{"compound": "amorphous multicomponent oxide with In, Ga and Zn cations in a mole ratio of 2:2:1", "system": "O atom (bonded to 1 In, 2 Ga and 1 Zn at 1.89 to 2.21 Å), defect-free, quenched sample 5", "method": "DFT-r2SCAN", "remark": "such values missed their lab check; a learned potential made the glass; the sign means little, as η is near 1", "¹⁷O QCC (C_Q) [MHz]": -1.34, "EFG tensor asymmetry": 0.96}